crystal, space group, theory, mean distance from Nb to its 13 nearest neighbours [Å]
tantalum niobium cobalt phosphide TaNbCo2P2, "Pmn2_1, orthorhombic", r²SCAN, 2.740
Hf3Ti2NbCoSb2, "Amm2, orthorhombic", r²SCAN, 3.120